[vdW-DF-C09] BaLi2AlS4 in No. 23: atomic volume = 22.0 A^3/atom
[GGA-PBEsol] TaW3 in Immm, +2% biaxial strain in the (001) plane: atomic volume = 16.4 A^3/atom
[PBEsol+D3(BJ)] GaAl6Sb7 in R3m: atomic volume = 28.4 A^3/atom
[optB88-vdW] Ca4Bi2O in I4/mmm: atomic volume = 27.0 A^3/atom
[PET-OMat-S (machine-learned potential)] PtNiCu2 in No. 123: atomic volume = 12.6 A^3/atom
[r2SCAN meta-GGA] SrCd5O6 in No. 12: atomic volume = 13.6 A^3/atom
[r2SCAN meta-GGA] SrCaNb2N2O4 in I4mm: atomic volume = 14.0 A^3/atom
[r2SCAN meta-GGA] chromium diarsenide (CrAs2) in No. 12, +1.5% [001] uniaxial strain: atomic volume = 15.2 A^3/atom